First-principles data

Formula & System & Functional & Remark & Result \\
\hline
*Al(CH₃)₃ → *Al(CH₃)₂ + *CH₃ on the Al-terminated (100) facet of NiAl & - & optB88-vdW//rev-vdW-DF2 & this method puts whole depositions too far uphill & reaction energy E_rxn, non-interacting separate adsorbates -0.77 eV \\
reaction chd* → cyclo[CH2CHCHCHCHCH]* + H* on Si/Ti-terminated C54-TiSi2(131) (axes a < b < c) & chd: 1,3-cyclohexadiene & RPBE//rev-vdW-DF2 & not checked against measurements & reaction energy E_rxn, non-interacting separate adsorbates 0.32 eV \\
the reaction CH3OH* → CH3* + OH* on Rh(111) precovered with 1.9 (Cp) per nm² & 1.57 nm² cell & optB88-vdW//rev-vdW-DF2 & not checked against measurements & reaction energy E_rxn, non-interacting separate adsorbates -0.20 eV \\
Al(CH₃)₂F* fragmentation step giving Al(CH₃)F* + CH₃* on a RuAl(110) slab with an Al/Ru mixed termination & - & r2SCAN+rVV10//rev-vdW-DF2 & this method puts whole depositions too far uphill; the slab's lower magnetic state isn't used & reaction energy E_rxn, non-interacting separate adsorbates -0.27 eV \\
cyclo[CH₂CH₂CHCHCH₂CHCHCH]* + O* → cyclo[CCH₂CH₂CHCHCHCH₂CH]* + OH* on Ir(100) & - & rev-vdW-DF2 & not checked against measurements & reaction energy E_rxn, non-interacting separate adsorbates -0.15 eV \\
H transfer to the surface (Si₃H₈* → SiH₃SiHSiH₃* + H*) on the Si-terminated (112) slab of tetragonal MoSi₂ with a preadsorbed Br layer of 6.5 atoms nm⁻² & A = 1.24 nm² & r2SCAN+rVV10//rev-vdW-DF2 & not checked against measurements; the surface itself rearranges; the layer rearranges into a higher form than its reference, and a lower one may exist; the layer has a lower arrangement that the search missed & reaction energy E_rxn, non-interacting separate adsorbates -0.12 eV \\
dissociation of adsorbed SiH₂Cl₂ into SiH₂Cl* and Cl* on Si-terminated TaSi₂(101̄2) bearing 3.9 N(CH₃)₂ per nm² & A = 1.53 nm² & RPBE//rev-vdW-DF2 & not checked against measurements; an adsorbed state may be short-lived; it may split as it lands; the layer rearranges into a higher form than its reference, and a lower one may exist & reaction energy E_rxn, non-interacting separate adsorbates 0.64 eV \\
elementary step Al(CH₃)₂Cl(ads) + CuI(ads) → Al(CH₃)₂ClI(ads) + Cu(ads) on η2-CuAl(001) (Al/Cu termination, axes b < c < a) & - & rev-vdW-DF2 & this method puts whole depositions too far uphill & reaction energy E_rxn, non-interacting separate adsorbates 0.66 eV \\
Ru(101̄0) with 1.1×10¹⁴ Cl/cm² on its terrace & etch step *RuO2Cl + *Cl → RuO2Cl2(g) (the Ru is an adatom, and takes Cl from the terrace), cell area 0.92 nm² & rev-vdW-DF2//r2SCAN+rVV10 & not checked against measurements; its electronic state is in doubt; r2SCAN+rVV10's magnetism here may be an artefact & reaction energy including product desorption 7.67 eV; energy change of the surface reaction up to the adsorbed products, without desorption 0.40 eV; desorption energy of the volatile product 7.27 eV; E(adsorbed product, lowest form found) − E(reactant state) 0.33 eV; negative of the adsorption energy of the gaseous product in its most stable adsorbed form found 7.34 eV \\